formula; symmetry; system; measured; theory; remark; E_vac − E_CBM [eV]
KO3Br (11-20); R3m; 18.1-Å-thick slab; -; r2SCAN meta-GGA; -; 2.1
Cd2ZnTe3 (11-20); P3m1; 6.9-Å-thick slab; -; HSE06@PBE; -; 3.5
PbSnSTe; Pmmn; (100) surface, 8.7 Å film; -; HSE06 hybrid DFT; -; 3.5
diamond-cubic Ge; Fd-3m; (001) surface, 5.7 Å film, hydrogen-capped; -; revPBE+D3(BJ); -; 3.0
ordered MoS1.5Se0.5; P21/m; nanosheet, 1-layer slab; -; optB88-vdW; doubtful; 4.2
alpha-SnO; P4/nmm; nanosheet, number of layers: 2; SnO (P4/nmm): electron affinity = 3.8 eV (printed film about 4 nm thick, UPS); PBEsol+D3; -; 3.5
M'-YTaO4 (010); P2/c; 5.5-Å-thick slab; -; DFT (PBE); -; 3.0
HfSTe; P63mc; nanosheet, number of layers: 4; -; r2SCAN meta-GGA; doubtful; 5.4
4H diamond (C); P63/mmc; (0001)-oriented surface, film thickness: 8.3 Å, termination: H; -; r2SCAN meta-GGA; -; 0.5
HfO2 (001); Pbca; 10.1-Å-thick slab; HfO2 (phase not stated): electron affinity = 2.7 eV; HSE06@PBE; -; 3.4
orthorhombic ZnSb (001); -; 8.1-Å-thick slab; -; HSE06@PBE; -; 3.9
ordered In0.5Ga0.5Se; R3m; nanosheet, number of layers: 2; -; PBE+D3; doubtful; 4.7